AgTiO$_{2}$ (C2/m) / r2SCAN+U / volume per atom: 13.4 A^3/atom
NbZnAlSi (Imm2) / r2SCAN meta-GGA / volume per atom: 14.9 A^3/atom
Al$_{4}$Ge$_{3}$ (I$\bar{4}$m2) / r2SCAN meta-GGA / volume per atom: 21.8 A^3/atom
Zr$_{2}$P$_{4}$O$_{11}$F$_{6}$ (P2$_{1}$/m) / r2SCAN+rVV10 / volume per atom: 13.5 A^3/atom
Ag$_{2}$HfSiO$_{5}$ (Fmmm) / r2SCAN meta-GGA / volume per atom: 12.7 A^3/atom
BaSr2MoSe6 (P2) / r2SCAN meta-GGA / volume per atom: 29.8 A^3/atom
Rh$_{3}$F$_{4}$ (P$\bar{3}$) / r2SCAN meta-GGA / volume per atom: 12.2 A^3/atom
Pb$_{5}$O$_{4}$ (Pbcm) / r2SCAN+rVV10 / volume per atom: 21.2 A^3/atom
Zn$_{3}$TeSe$_{2}$O$_{4}$ (P1), no spin / r2SCAN+rVV10 / volume per atom: 17.1 A^3/atom
Al$_{2}$GeSb$_{2}$ (I4$_{1}$md) / r2SCAN+rVV10 / volume per atom: 28.0 A^3/atom
AuAlWO6 (P2/c) / r2SCAN meta-GGA / volume per atom: 12.8 A^3/atom
SrNi$_{4}$BeSi$_{3}$ (Cmcm) / r2SCAN meta-GGA / volume per atom: 13.8 A^3/atom
Ti8C (Fm-3m) / r2SCAN meta-GGA / volume per atom: 16.1 A^3/atom
Ti$_{2}$Co$_{3}$RhIn$_{2}$ (P4/nmm) / GGA-PBEsol / volume per atom: 13.9 A^3/atom
Ga$_{2}$TaTe$_{5}$ (P$\bar{1}$) / r2SCAN+rVV10 / volume per atom: 31.3 A^3/atom
Ni$_{3}$TiTe$_{5}$ (R$\bar{3}$m) / r2SCAN+rVV10 / volume per atom: 22.1 A^3/atom